First-principles data

the V-Au-Ga compound V₂AuGa (space group P4/mmm) was studied in DFT-r2SCAN, where its vanadium 3d density of states at the Fermi energy per eV per vanadium atom equals 0.49, its gold 5d density of states at the Fermi energy per eV per gold atom equals 0.090, its gallium 4s density of states at the Fermi energy per eV per gallium atom equals 0.009 and its gallium 4p density of states at the Fermi energy per eV per gallium atom equals 0.18.
Within DFT-r2SCAN, the Ba-Sr-Ca-In compound Ba₃Sr₂Ca₂In₄ (space group P-3m1) is found to have a barium 5d density of states at the Fermi energy per eV per barium atom of 0.31, a strontium 4d density of states at the Fermi energy per eV per strontium atom of 0.30, a calcium 3d density of states at the Fermi energy per eV per calcium atom of 0.19, an indium 5s density of states at the Fermi energy per eV per indium atom of 0.023 and an indium 5p density of states at the Fermi energy per eV per indium atom of 0.50.
Within DFT-r2SCAN, the Ba-Ag-Sn compound Ba₂Ag₃Sn (space group Fmmm) is found to have a barium 5d density of states at the Fermi energy per eV per barium atom of 0.46, a silver 4d density of states at the Fermi energy per eV per silver atom of 0.040, a tin 5s density of states at the Fermi energy per eV per tin atom of 0.040 and a tin 5p density of states at the Fermi energy per eV per tin atom of 1.07.
Within DFT-r2SCAN, the Fe-Pd-Au compound FePd₉Au₂ (space group P4/mmm) is found to have an iron 3d density of states at the Fermi energy per eV per iron atom of 0.44, a palladium 4d density of states at the Fermi energy per eV per palladium atom of 0.98 and a gold 5d density of states at the Fermi energy per eV per gold atom of 0.18.
the Sr-Ag-In compound SrAgIn (space group Imm2) was studied in DFT-r2SCAN, where its strontium 4d density of states at the Fermi energy per eV per strontium atom equals 0.46, its silver 4d density of states at the Fermi energy per eV per silver atom equals 0.045, its indium 5s density of states at the Fermi energy per eV per indium atom equals 0.040 and its indium 5p density of states at the Fermi energy per eV per indium atom equals 0.83.
Hf3Zr2Sb2 (space group C2/m) was studied in DFT-r2SCAN, where its hafnium 5d density of states at the Fermi energy per eV per hafnium atom equals 0.94, its zirconium 4d density of states at the Fermi energy per eV per zirconium atom equals 0.92, its antimony 5s density of states at the Fermi energy per eV per antimony atom equals 0.010 and its antimony 5p density of states at the Fermi energy per eV per antimony atom equals 0.089.
Y₃Zn₃Si₂ (yttrium zinc silicide) (space group Cmcm) was studied in DFT-r2SCAN, where its yttrium 4d density of states at the Fermi energy per eV per yttrium atom equals 0.89, its zinc 3d density of states at the Fermi energy per eV per zinc atom equals 0.014 and its silicon 3p density of states at the Fermi energy per eV per silicon atom equals 0.12.
Within DFT-r2SCAN, Mg₂Co₅P₃ (magnesium cobalt phosphide) (space group Cmc2₁) is found to have a cobalt 3d density of states at the Fermi energy per eV per cobalt atom of 0.42 and a phosphorus 3p density of states at the Fermi energy per eV per phosphorus atom of 0.16.